DFT results

GGA-PBEsol predicts that ordered PbSe0.8Te0.2 (100) (space group C2/m) (12.6 Å thick film) has a γ_surf of 0.44 J/m².

GGA-PBEsol gives molybdenum diphosphide (100) (space group C2/m) (11.1 Å thick film) a γ_surf of 1.73 J/m².

PET-OMat-S (machine-learned potential) predicts that RuNi2Si6 (110) (space group Immm) (6.3 Å thick film) has a γ_surf of 1.17 J/m².

GGA-PBE predicts that melilite-type La2Si3N4O3 (100) (11.7 Å thick film) has a γ_surf of 2.16 J/m².

GGA-PBE gives the (010) surface of orthorhombic MgGeN2 (space group Pna21) (10.0 Å film) a γ_surf of 1.62 J/m².

PET-OMat-S (machine-learned potential) gives TiNiGe2 (100) (space group Pmn2_1) (5.8 Å thick film) a γ_surf of 1.09 J/m².

GGA-PBE predicts that In2AlP2Sb (010) (space group Imm2) (8.5 Å thick film) (remark: doubtful: it includes the strain energy of another functional's geometry) has a γ_surf of 0.54 J/m².

r²SCAN predicts that La2Ni2In (100) (space group P4/mbm) (11.3 Å thick film) has a γ_surf of 1.12 J/m².

vdW-DF-cx gives Ru2Ir (001) (space group C2/m) (18.7 Å thick film) (remark: doubtful: it includes the strain energy of another functional's geometry) a γ_surf of 3.84 J/m².

r²SCAN+rVV10 predicts that rock-salt yttrium antimonide (001) (15.3 Å thick film) (remark: doubtful: it includes the strain energy of another functional's geometry) has a γ_surf of 0.72 J/m².

r²SCAN+rVV10 gives Al3Ni (111) (space group Pm-3m) (11.1 Å thick film) (remark: doubtful: it includes the strain energy of another functional's geometry) a γ_surf of 0.88 J/m².

PET-MAD-S 1.6 (machine-learned potential) gives the (100) surface of FeB-type HfSi (space group Pnma) (3.4 Å film) a γ_surf of 2.58 J/m².

GGA-PBE gives Nb5VN3 (010) (space group Cm) (4.6 Å thick film) a γ_surf of 2.55 J/m².

GGA-PBE predicts that WIrO4 (010) (space group Cmmm) (6.7 Å thick film) (remark: doubtful: it includes the strain energy of another functional's geometry) has a γ_surf of 0.99 J/m².

GGA-PBE gives InAl2P3 (11-20) (space group P3m1) (6.0 Å thick film) a γ_surf of 0.79 J/m².

MACE-MPA-0 (machine-learned potential) predicts that ordered SrZr0.5Ti0.5O3 (100) (space group I4/m) (11.2 Å thick film) has a γ_surf of 0.90 J/m².

r²SCAN+rVV10 predicts that CoAuC2Se2 (010) (space group Pc) (5.6 Å thick film) (remark: doubtful: it includes the strain energy of another functional's geometry) has a γ_surf of 0.45 J/m².

GGA-PBE predicts that B20 cobalt monogermanide (001) (space group P2_13) (9.3 Å thick film) has a γ_surf of 1.28 J/m².

PET-OMat-S (machine-learned potential) gives nickel monosilicide (010) (space group Pmmn) (9.8 Å thick film) a γ_surf of 1.65 J/m².

PET-OMAD-S (machine-learned potential) gives strontium hydride bromide (100) (space group P4/nmm) (12.5 Å thick film) a γ_surf of 0.49 J/m².

GGA-PBE gives CoFe (001) (space group Imma) (4.0 Å thick film) a γ_surf of 2.18 J/m².

MEAM (force field) predicts that bcc chromium (001) (10.0 Å thick film) has a γ_surf of 2.36 J/m². In the lab, Cr (Im-3m) shows a mean surface energy of 2.3 J/m² (at the melting point).

RPBE predicts that orthorhombic zinc silicon nitride (100) (7.9 Å thick film) (remark: doubtful: it includes the strain energy of another functional's geometry) has a γ_surf of 1.74 J/m².

PET-OMAD-S (machine-learned potential) gives cubic boron nitride (110) (7.6 Å thick film) a γ_surf of 3.03 J/m².